DFT results

r²SCAN gives triclinic AgAu3O6 (P1, #1) an E_mix (ref. Ag2O3 and Au2O3, both Fdd2) of -9.901 meV/atom.